Simulation summary

an isolated pair of neutral Cu and Cs atoms, lowest electronic state found, spin-unrestricted; scalar-relativistic Hartree-Fock (remark: the basis may hold a barely bound electron too tightly; unlike r2SCAN's); net number of unpaired spins at a separation of 0.4 Å: 2
single gas-phase pair of neutral F and Kr atoms, lowest electronic state found, spin-unrestricted; scalar-relativistic r²SCAN; net number of unpaired spins at a separation of 0.45 Å: 1; net number of unpaired spins at a separation of 0.5 Å: 1; net number of unpaired spins at a separation of 0.6 Å: 1; net number of unpaired spins at a separation of 0.7 Å: 1; net number of unpaired spins at a separation of 0.8 Å: 1; net number of unpaired spins at a separation of 0.9 Å: 1
single gas-phase pair of neutral Mg and Al atoms, lowest electronic state found, spin-unrestricted; scalar-relativistic CCSD(T) (remark: unlike r2SCAN's); net number of unpaired spins at a separation of 2 Å: 1
single gas-phase pair of neutral V and I atoms, lowest electronic state found, spin-unrestricted; scalar-relativistic MP2 (remark: unlike r2SCAN's); net number of unpaired spins at a separation of 1.1 Å: 0.00; net number of unpaired spins at a separation of 1.6 Å: 2
an isolated pair of neutral Sb and Tl atoms, lowest electronic state found, spin-unrestricted; scalar-relativistic r²SCAN; net number of unpaired spins at a separation of 0.4 Å: 2; net number of unpaired spins at a separation of 0.45 Å: 2; net number of unpaired spins at a separation of 0.6 Å: 4; net number of unpaired spins at a separation of 0.7 Å: 2; net number of unpaired spins at a separation of 0.8 Å: 2; net number of unpaired spins at a separation of 0.9 Å: 2
single gas-phase pair of neutral P and Sb atoms, lowest electronic state found, spin-unrestricted; scalar-relativistic r²SCAN; net number of unpaired spins at a separation of 1.3 Å: 0.00; net number of unpaired spins at a separation of 1.4 Å: 0.00; net number of unpaired spins at a separation of 1.5 Å: 0.00; net number of unpaired spins at a separation of 1.6 Å: 0.00; net number of unpaired spins at a separation of 1.8 Å: 0.00; net number of unpaired spins at a separation of 2 Å: 0.00
single gas-phase pair of neutral Xe and Ta atoms, lowest electronic state found, spin-unrestricted; scalar-relativistic ωB97M-V (remark: unlike r2SCAN's); net number of unpaired spins at a separation of 0.5 Å: 3; net number of unpaired spins at a separation of 1.8 Å: 3; net number of unpaired spins at a separation of 2 Å: 3; net number of unpaired spins at a separation of 2.2 Å: 3; net number of unpaired spins at a separation of 2.4 Å: 3; net number of unpaired spins at a separation of 2.6 Å: 3
an isolated pair of neutral Cu and Br atoms, lowest electronic state found, spin-unrestricted; scalar-relativistic r²SCAN; net number of unpaired spins at a separation of 0.6 Å: 0.00; net number of unpaired spins at a separation of 0.7 Å: 2; net number of unpaired spins at a separation of 0.8 Å: 0.00; net number of unpaired spins at a separation of 0.9 Å: 0.00; net number of unpaired spins at a separation of 1 Å: 0.00; net number of unpaired spins at a separation of 1.1 Å: 0.00
single gas-phase pair of neutral Rb and Pd atoms, lowest electronic state found, spin-unrestricted; scalar-relativistic MP2 (remark: unlike r2SCAN's); net number of unpaired spins at a separation of 0.45 Å: 1
an isolated pair of neutral Ar and Br atoms, lowest electronic state found, spin-unrestricted; scalar-relativistic r²SCAN; net number of unpaired spins at a separation of 1.8 Å: 1; net number of unpaired spins at a separation of 2 Å: 1; net number of unpaired spins at a separation of 2.2 Å: 1; net number of unpaired spins at a separation of 2.4 Å: 1; net number of unpaired spins at a separation of 2.6 Å: 1; net number of unpaired spins at a separation of 2.8 Å: 1
single gas-phase pair of neutral Pd and Ta atoms, lowest electronic state found, spin-unrestricted; scalar-relativistic Hartree-Fock (remark: unlike r2SCAN's); net number of unpaired spins at a separation of 0.8 Å: 5; net number of unpaired spins at a separation of 1.1 Å: 5; net number of unpaired spins at a separation of 1.2 Å: 1; net number of unpaired spins at a separation of 1.8 Å: 1
single gas-phase pair of neutral Ti and Cd atoms, lowest electronic state found, spin-unrestricted; scalar-relativistic r²SCAN (remark: the basis may hold a barely bound electron too tightly); net number of unpaired spins at a separation of 0.25 Å: 2
single gas-phase pair of neutral Ti and I atoms, lowest electronic state found, spin-unrestricted; scalar-relativistic MP2 (remark: less sure, as one determinant describes the pair poorly; unlike r2SCAN's); net number of unpaired spins at a separation of 1.8 Å: 3
single gas-phase pair of neutral Mn and W atoms, lowest electronic state found, spin-unrestricted; scalar-relativistic MP2 (remark: unlike r2SCAN's); net number of unpaired spins at a separation of 0.7 Å: 1
single gas-phase pair of neutral K and Rb atoms, lowest electronic state found, spin-unrestricted; scalar-relativistic Hartree-Fock (remark: unlike r2SCAN's); net number of unpaired spins at a separation of 0.9 Å: 4
single gas-phase pair of neutral Rb and La atoms, lowest electronic state found, spin-unrestricted; scalar-relativistic LDA (remark: unlike r2SCAN's); net number of unpaired spins at a separation of 0.6 Å: 2; net number of unpaired spins at a separation of 1.2 Å: 0.00; net number of unpaired spins at a separation of 1.3 Å: 0.00; net number of unpaired spins at a separation of 1.5 Å: 2; net number of unpaired spins at a separation of 1.6 Å: 2
single gas-phase pair of neutral Ru and Sb atoms, lowest electronic state found, spin-unrestricted; scalar-relativistic r²SCAN; net number of unpaired spins at a separation of 0.8 Å: 1; net number of unpaired spins at a separation of 0.9 Å: 3; net number of unpaired spins at a separation of 1 Å: 3; net number of unpaired spins at a separation of 1.1 Å: 3; net number of unpaired spins at a separation of 1.2 Å: 3; net number of unpaired spins at a separation of 1.3 Å: 1
single gas-phase pair of neutral Os and Pb atoms, lowest electronic state found, spin-unrestricted; scalar-relativistic r²SCAN; net number of unpaired spins at a separation of 0.5 Å: 2; net number of unpaired spins at a separation of 0.6 Å: 0.00; net number of unpaired spins at a separation of 0.7 Å: 0.00; net number of unpaired spins at a separation of 0.8 Å: 0.00; net number of unpaired spins at a separation of 0.9 Å: 0.00; net number of unpaired spins at a separation of 1 Å: 0.00
an isolated pair of neutral Kr and Cd atoms, lowest electronic state found, spin-unrestricted; scalar-relativistic r²SCAN; net number of unpaired spins at a separation of 0.3 Å: 2; net number of unpaired spins at a separation of 0.35 Å: 0.00; net number of unpaired spins at a separation of 0.4 Å: 2; net number of unpaired spins at a separation of 0.45 Å: 4; net number of unpaired spins at a separation of 0.5 Å: 2; net number of unpaired spins at a separation of 0.6 Å: 2
single gas-phase pair of neutral V and Ta atoms, lowest electronic state found, spin-unrestricted; scalar-relativistic r²SCAN; net number of unpaired spins at a separation of 1.3 Å: 0.00; net number of unpaired spins at a separation of 1.4 Å: 0.00; net number of unpaired spins at a separation of 1.5 Å: 2; net number of unpaired spins at a separation of 1.6 Å: 2
single gas-phase pair of neutral K and Ge atoms, lowest electronic state found, spin-unrestricted; scalar-relativistic Hartree-Fock (remark: unlike r2SCAN's); net number of unpaired spins at a separation of 0.3 Å: 1; net number of unpaired spins at a separation of 0.9 Å: 3; net number of unpaired spins at a separation of 2 Å: 3
single gas-phase pair of neutral Ir and Pt atoms, lowest electronic state found, spin-unrestricted; scalar-relativistic r²SCAN; net number of unpaired spins at a separation of 1.8 Å: 3; net number of unpaired spins at a separation of 2 Å: 3; net number of unpaired spins at a separation of 2.2 Å: 3
single gas-phase pair of neutral K and Ba atoms, lowest electronic state found, spin-unrestricted; scalar-relativistic PBE0 (remark: unlike r2SCAN's); net number of unpaired spins at a separation of 0.3 Å: 3; net number of unpaired spins at a separation of 1.4 Å: 1
single gas-phase pair of neutral Mg and Sb atoms, lowest electronic state found, spin-unrestricted; scalar-relativistic Hartree-Fock (remark: unlike r2SCAN's); net number of unpaired spins at a separation of 0.25 Å: 3; net number of unpaired spins at a separation of 0.3 Å: 1; net number of unpaired spins at a separation of 2.2 Å: 3; net number of unpaired spins at a separation of 2.4 Å: 3
single gas-phase pair of neutral Mg and P atoms, lowest electronic state found, spin-unrestricted; scalar-relativistic MP2 (remark: less sure, as one determinant describes the pair poorly; unlike r2SCAN's); net number of unpaired spins at a separation of 2.2 Å: 3
an isolated pair of neutral Ar and Te atoms, lowest electronic state found, spin-unrestricted; scalar-relativistic PBE0 (remark: unlike r2SCAN's); net number of unpaired spins at a separation of 0.3 Å: 0.00; net number of unpaired spins at a separation of 0.9 Å: 0.00
an isolated pair of neutral Sr and I atoms, lowest electronic state found, spin-unrestricted; scalar-relativistic r²SCAN; net number of unpaired spins at a separation of 0.8 Å: 1; net number of unpaired spins at a separation of 0.9 Å: 1; net number of unpaired spins at a separation of 1 Å: 1; net number of unpaired spins at a separation of 1.1 Å: 3; net number of unpaired spins at a separation of 1.2 Å: 3; net number of unpaired spins at a separation of 1.3 Å: 3
single gas-phase pair of neutral Mg and Ir atoms, lowest electronic state found, spin-unrestricted; scalar-relativistic LDA (remark: unlike r2SCAN's); net number of unpaired spins at a separation of 2.2 Å: 1
free pair of neutral neon atoms, lowest electronic state found, spin-unrestricted; scalar-relativistic r²SCAN (remark: spin-contaminated, so the true ground state's may differ); net number of unpaired spins at a separation of 0.125 Å: 0.00
an isolated pair of neutral Br and Tc atoms, lowest electronic state found, spin-unrestricted; scalar-relativistic LDA (remark: unlike r2SCAN's); net number of unpaired spins at a separation of 1.5 Å: 0.00
single gas-phase pair of neutral Al and V atoms, lowest electronic state found, spin-unrestricted; scalar-relativistic r²SCAN; net number of unpaired spins at a separation of 1.2 Å: 2; net number of unpaired spins at a separation of 1.3 Å: 2; net number of unpaired spins at a separation of 1.4 Å: 2; net number of unpaired spins at a separation of 1.5 Å: 2; net number of unpaired spins at a separation of 1.8 Å: 6; net number of unpaired spins at a separation of 2 Å: 6
single gas-phase pair of neutral Nb and Ru atoms, lowest electronic state found, spin-unrestricted; scalar-relativistic CCSD(T) (remark: unlike r2SCAN's); net number of unpaired spins at a separation of 0.45 Å: 1; net number of unpaired spins at a separation of 0.5 Å: 1